Simulation summary

When the reaction O-H* + ZrCp(NMe2)3 → O-Zr(NMe2)3* + CpH (first ligand exchange) on α-cristobalite SiO2(101) with a single-silanol density of 4.9 nm⁻² (computational cell spanning 1.63 nm^2) is calculated with HSE06-D3(BJ)//r2SCAN+rVV10 (remark: not checked against measurements; other bonds change too), the E_rxn (non-interacting reactants to non-interacting products) is -2.07 eV and the ΔE (separated reactants → adsorbed products, before desorption) is -1.57 eV. When a surface Hf atom (bonded to 4 O and 2 F, and to F of the adsorbate; 0.9 Å below the adsorbate-free surface's top heavy atom) beside intact adsorbed SiF4 on F-terminated monoclinic HfO2(001) (7.6 bridging F/nm²) (adsorbed at an areal density of 0.95/nm²) is calculated with r2SCAN+rVV10 (remark: one of several forms of this termination; the surface is metastable, as it has a lower form; at best metastable, as a reacted form is lower), the shortest Hf–O bond is 1.92 Å, the length of the longest hafnium–oxygen bond is 2.36 Å, the shortest Hf–F bond is 2.10 Å, the length of the longest hafnium–fluorine bond is 2.16 Å and the d(Hf–F_ads) is 2.28 Å.